Computed values

At the r2SCAN level, FeNi5Pt2 [#55] shows a Fe 3d PDOS at EF (states/eV/Fe atom) of 0.35, a Ni 3d PDOS at EF (states/eV/Ni atom) of 0.79 and a Pt 5d PDOS at EF (states/eV/Pt atom) of 0.30.

According to r2SCAN, ZrMoSi [#59] has a Zr 4d PDOS at EF (states/eV/Zr atom) of 0.59, a Mo 4d PDOS at EF (states/eV/Mo atom) of 0.64 and a Si 3p PDOS at EF (states/eV/Si atom) of 0.15.

According to r²SCAN+rVV10, Y6RhAs2 [#189] has an Y 4d PDOS at EF (states/eV/Y atom) of 0.48, a Rh 4d PDOS at EF (states/eV/Rh atom) of 0.17, an As 4s PDOS at EF (states/eV/As atom) of 0.010 and an As 4p PDOS at EF (states/eV/As atom) of 0.047.

At the r2SCAN level, Sc2HfNbN4 [P2/m] shows a Sc 3d PDOS at EF (states/eV/Sc atom) of 0.26, a Hf 5d PDOS at EF (states/eV/Hf atom) of 0.36, a Nb 4d PDOS at EF (states/eV/Nb atom) of 1.17 and a N 2p PDOS at EF (states/eV/N atom) of 0.12.

At the r2SCAN level, YCu6Al6 [#71] shows an Y 4d PDOS at EF (states/eV/Y atom) of 0.53, a Cu 3d PDOS at EF (states/eV/Cu atom) of 0.077 and an Al 3p PDOS at EF (states/eV/Al atom) of 0.23.

According to r2SCAN, SrNi2Sn2 [#12] has a Sr 4d PDOS at EF (states/eV/Sr atom) of 0.38, a Ni 3d PDOS at EF (states/eV/Ni atom) of 0.56, a Sn 5s PDOS at EF (states/eV/Sn atom) of 0.049 and a Sn 5p PDOS at EF (states/eV/Sn atom) of 0.42.

At the r²SCAN+rVV10 level, La6As3TeSe2 [#12] shows a La 5d PDOS at EF (states/eV/La atom) of 0.61, a La 4f PDOS at EF (states/eV/La atom) of 0.10, an As 4s PDOS at EF (states/eV/As atom) of 0.002, an As 4p PDOS at EF (states/eV/As atom) of 0.064, a Te 5s PDOS at EF (states/eV/Te atom) of 0.002 and a Te 5p PDOS at EF (states/eV/Te atom) of 0.069.

According to r2SCAN, dimagnesium germanide [#189] has a Ge 4s PDOS at EF (states/eV/Ge atom) of 0.007 and a Ge 4p PDOS at EF (states/eV/Ge atom) of 0.23.

At the r2SCAN level, Sc3HfGeSi7 [#25] shows a Sc 3d PDOS at EF (states/eV/Sc atom) of 0.45, a Hf 5d PDOS at EF (states/eV/Hf atom) of 0.38, a Ge 4s PDOS at EF (states/eV/Ge atom) of 0.013, a Ge 4p PDOS at EF (states/eV/Ge atom) of 0.18 and a Si 3p PDOS at EF (states/eV/Si atom) of 0.19.

According to r2SCAN, Mg2NiSi [P63/mmc] has a Ni 3d PDOS at EF (states/eV/Ni atom) of 0.45 and a Si 3p PDOS at EF (states/eV/Si atom) of 0.51.

According to r2SCAN, Ba2GaGe [#38] has a Ba 5d PDOS at EF (states/eV/Ba atom) of 0.43, a Ga 4s PDOS at EF (states/eV/Ga atom) of 0.014, a Ga 4p PDOS at EF (states/eV/Ga atom) of 0.48, a Ge 4s PDOS at EF (states/eV/Ge atom) of 0.004 and a Ge 4p PDOS at EF (states/eV/Ge atom) of 0.14.

According to r2SCAN, BaSi6 [Im-3m] has a Ba 5d PDOS at EF (states/eV/Ba atom) of 0.32 and a Si 3p PDOS at EF (states/eV/Si atom) of 0.15.

According to r2SCAN, Ni6ZnGa [#123] has a Ni 3d PDOS at EF (states/eV/Ni atom) of 0.62, a Zn 3d PDOS at EF (states/eV/Zn atom) of 0.024, a Ga 4s PDOS at EF (states/eV/Ga atom) of 0.14 and a Ga 4p PDOS at EF (states/eV/Ga atom) of 0.14.

According to r2SCAN, SrCuAgSi2 [#119] has a Sr 4d PDOS at EF (states/eV/Sr atom) of 0.28, a Cu 3d PDOS at EF (states/eV/Cu atom) of 0.12, an Ag 4d PDOS at EF (states/eV/Ag atom) of 0.079 and a Si 3p PDOS at EF (states/eV/Si atom) of 0.40.

At the r2SCAN level, Ni2Ga [#194] shows a Ni 3d PDOS at EF (states/eV/Ni atom) of 0.44, a Ga 4s PDOS at EF (states/eV/Ga atom) of 0.025 and a Ga 4p PDOS at EF (states/eV/Ga atom) of 0.19.

According to r2SCAN, Sc3In2 [#166] has a Sc 3d PDOS at EF (states/eV/Sc atom) of 1.15, an In 5s PDOS at EF (states/eV/In atom) of 0.013 and an In 5p PDOS at EF (states/eV/In atom) of 0.24.

According to r2SCAN, Sc3MnAl3Sn2 [#189] has a Sc 3d PDOS at EF (states/eV/Sc atom) of 0.75, a Mn 3d PDOS at EF (states/eV/Mn atom) of 1.12, an Al 3p PDOS at EF (states/eV/Al atom) of 0.13, a Sn 5s PDOS at EF (states/eV/Sn atom) of 0.010 and a Sn 5p PDOS at EF (states/eV/Sn atom) of 0.22.

At the r2SCAN level, Nb12RuIn3 [#47] shows a Nb 4d PDOS at EF (states/eV/Nb atom) of 0.95, a Ru 4d PDOS at EF (states/eV/Ru atom) of 0.28, an In 5s PDOS at EF (states/eV/In atom) of 0.028 and an In 5p PDOS at EF (states/eV/In atom) of 0.22.

At the r2SCAN level, Fe3RhPt4 [#51] shows a Fe 3d PDOS at EF (states/eV/Fe atom) of 0.48, a Rh 4d PDOS at EF (states/eV/Rh atom) of 1.10 and a Pt 5d PDOS at EF (states/eV/Pt atom) of 0.40.

According to r2SCAN, Ta5Al [Cmmm] has a Ta 5d PDOS at EF (states/eV/Ta atom) of 0.88 and an Al 3p PDOS at EF (states/eV/Al atom) of 0.37.

At the r2SCAN level, Mg3Rh2Pd [#65] shows a Rh 4d PDOS at EF (states/eV/Rh atom) of 0.59 and a Pd 4d PDOS at EF (states/eV/Pd atom) of 0.18.

According to r²SCAN+rVV10, Y2ZrSb3 [I4/mmm] has an Y 4d PDOS at EF (states/eV/Y atom) of 0.31, a Zr 4d PDOS at EF (states/eV/Zr atom) of 0.94, a Sb 5s PDOS at EF (states/eV/Sb atom) of 0.005 and a Sb 5p PDOS at EF (states/eV/Sb atom) of 0.11.

According to r2SCAN, Mg2FeRuGe2 [#72] has a Fe 3d PDOS at EF (states/eV/Fe atom) of 0.30, a Ru 4d PDOS at EF (states/eV/Ru atom) of 0.42, a Ge 4s PDOS at EF (states/eV/Ge atom) of 0.021 and a Ge 4p PDOS at EF (states/eV/Ge atom) of 0.19.

At the r2SCAN level, Ni5AlSi [#123] shows a Ni 3d PDOS at EF (states/eV/Ni atom) of 0.75, an Al 3p PDOS at EF (states/eV/Al atom) of 0.12 and a Si 3p PDOS at EF (states/eV/Si atom) of 0.27.